{"formula": "tetragonal rutile SnO2", "case": "Sc at the Sn position, charge +1, spin 1, about C2v symmetry, nucleus: Sn with 6 O at 2.04 to 2.09 Å, 4.81 Å from the atom with the most spin, mean of 4 alike", "xc": "PBEsol on HSE06 geometries", "remark": "not a gapped ground state in this method; the isotropic part lacks core polarization", "Fermi contact term of the ¹¹⁹Sn hyperfine interaction [MHz]": 16.3, "A_dip(¹¹⁹Sn) (A∥ = A_iso + 2A_dip) [MHz]": -0.10}